At the DFT (r2SCAN) level, iridium solute at the Σ9 (221)[1-10] coincidence-site-lattice symmetric tilt boundary in bcc molybdenum (substituting for Mo 2.2 Å from the boundary plane, one solute atom per 0.89 nm²) (remark: this method missed its lab check) shows a ΔE_seg (bulk Mo substitutional reference, negative = exothermic segregation) of -0.63 eV.